Simulation summary

Crystal; Symmetry; System; Functional; Remark; Result
spinel Sn3N4; Fd-3m; neutral Sn vacancy (6-fold site), 28-atom cell; GGA-PBE; -; "average nearest-neighbor outward relaxation at the defect site 0.157 Å; maximum host-atom displacement 0.165 Å"
ordered NbAs0.5P0.5(010) surface; Imm2; 5.1 Å thin film; optB88-vdW; -; workfunction 4.64 eV
WNbSe4; P-6m2; neutral Se vacancy (next to 3 W), 24 atoms per supercell; rVV10; -; "average nearest-neighbor outward relaxation at the defect site -0.072 Å; maximum host-atom displacement 0.085 Å"
AlNb4TiC2(11-20) surface; P-6m2; 4.6 Å thin film; vdW-DF-cx; -; workfunction 3.38 eV
BiNbLi2O6(11-20) surface; R-3; 10.4 Å thin film; HSE06@PBE; -; electron affinity χ 6.05 eV
Ni4GeSi3; Pmm2; -; r²SCAN; -; average volume per atom 11.8 Å^3/atom
InScY2N4; I4/mmm; neutral In vacancy, 32-atom cell, chemical potentials of the pure elements; MACE-MPA-0 (machine-learned potential); -; formation energy E_f 3.16 eV
AgLiCl2; P3m1; neutral Cl vacancy (next to 3 Ag and 1 Li), 36-atom cell, chemical potentials of the pure elements; MACE-MPA-0 (machine-learned potential); -; formation energy E_f 2.20 eV
Zr2CN(11-20) surface; R-3m; 9.9 Å thin film; WC; doubtful: it includes the strain energy of another functional's geometry; surface energy 3.23 J/m²
TiZrSr2O6(100) surface; I4/m; 8.4 Å thin film; GGA-PBEsol; -; "⟨d_NN⟩ 2.043 Å; slab thickness between the outermost nuclei 7.643 Å; shortest nearest-neighbor distance 1.763 Å"
HfGeO4; C2/m; -; GGA-PBE; -; effective mass of electrons 0.50 mₑ
Sn2S2SeTe; P3m1; Br-for-Te substitution, (0001) biaxial strain ε_∥ = -2% (ordered-cell indexing), 1 of 4 sublattice sites; PET-OMat-S (machine-learned potential); doubtful: it includes the strain energy of another functional's geometry; ΔE_sub -1.16 eV